Calculated properties

| crystal | system | theory | interatomic distance d_Si–Si from the defect Si, averaged over 4 adjacent Si atoms [Å] |
|---|---|---|---|
| 4H-carborundum | Si(C)-S(C) complex, 4H polytype, +2 charge state, C1 symmetry | RPBE at r²SCAN's lattice | 2.149 |